crystal  space group  method  remark  HSE06 mean altermagnetic band splitting [eV]
tetragonal nickel uranium oxide (NiUO4)  I41md, #109  HSE06 hybrid DFT  -  0.057
orthorhombic strontium vanadium oxide (SrV2O5)  P212121, #19  a test of r2SCAN+U's magnetic order (no splitting calculated)  not an altermagnet  0.000
2H-barium manganese trioxide  P63/mmc, #194  a test of r2SCAN's magnetic order (no splitting calculated)  not an altermagnet  0.000
monoclinic lanthanum copper oxide (LaCu2O4)  C2/c, #15  a test of r2SCAN+U's magnetic order (no splitting calculated)  not an altermagnet, but too close in energy to one to be ranked  0.000
Nb2MoO6  P2/c  a test of r2SCAN+U's magnetic order (no splitting calculated)  not an altermagnet  0.000
BiFe2SbO6  R3  a test of r2SCAN+U's magnetic order (no splitting calculated)  not an altermagnet  0.000
monoclinic strontium ytterbium tantalum oxide (Sr2YbTaO6)  P21/c, #14  HSE06 hybrid DFT  -  0.012
triclinic copper molybdenum oxide (Cu2MoO5)  P-1, #2  a test of r2SCAN+U's magnetic order (no splitting calculated)  not an altermagnet  0.000
tetragonal strontium copper oxide (SrCu2O3)  I41/amd, #141  a test of r2SCAN+U's magnetic order (no splitting calculated)  not an altermagnet  0.000
V3As2O9  P4bm  a test of r2SCAN+U's magnetic order (no splitting calculated)  -  0.000
Fe2VO5  C2/c  HSE06 hybrid DFT  -  0.245
Mn-cordierite (Al4Mn2O18Si5)  -  a test of r2SCAN+U's magnetic order (no splitting calculated)  -  0.000